Simulation summary

Q: What does HISS give for the (100) ZrMoSi surface in Pnma (13.9 Å thick film)?
A: The calculated band gap is 0.00 eV.

Q: What does HSE06 give for YInSe3 in P2_1/m?
A: The calculated band gap is 2.25 eV.

Task: estimate the PBEsol result for In2GaAlAs4 in Amm2 (remark: doubtful: the gap is so narrow that the bands may be crossed or inverted).
Answer: calculated band gap 0.12 eV

Task: estimate the HSE06 result for ordered InSe0.5S0.5 in Pmn2_1.
Answer: calculated band gap 2.14 eV

Q: What does HSE06 give for the (0001) Au2Zn3 surface in P-3m1 (10.6 Å thick film)?
A: The calculated band gap is 0.00 eV.

Q: What does r2SCAN give for the (100) MnFe2Ni3 surface in P4/nmm (5.2 Å thick film)?
A: The calculated band gap is 0.00 eV.

Q: What does MS-B86bl give for the (110) MgAg8Sn2 surface in C2/m (7.9 Å thick film)?
A: The calculated band gap is 0.00 eV.

Task: estimate the HSE06 result for the (10-10) surface of Ca2MgAg3 in P-3m1 (4.3 Å film).
Answer: calculated band gap 0.00 eV